First-principles data

Q: What does r2SCAN+rVV10 give for Cl₆HgOs (C2/c)?
A: The n(Hg 5d) per atom summed over filled states is 10, the mercury 5d band centre (filled states only, valence band top at zero) is -6.29 eV, the n(Os 5d) per atom summed over filled states is 6.0, the osmium 5d band centre (filled states only, valence band top at zero) is -3.34 eV, the n(Cl 3p) per atom summed over filled states is 5.4 and the chlorine 3p band centre (filled states only, valence band top at zero) is -3.09 eV.

Q: What does r2SCAN+rVV10 give for Pd2SnTe3 (P-3m1)?
A: The D(EF) with spin-orbit interaction is 0.58 per eV per atom.

Task: estimate the r2SCAN result for Rh₂S₆Ta₉ (P6̄2m).
Answer: mean atomic volume 18.6 Å³ per atom

Task: estimate the r2SCAN + SOC result for ClCs₆F₃H₂ (C2/m).
Answer: valence-band spin-splitting energy 0.00 meV, valence-band spin-splitting coefficient α 0.00 eV Å, SOC-induced conduction-band spin splitting 0.00 meV and conduction-band spin-splitting constant α 0.00 eV Å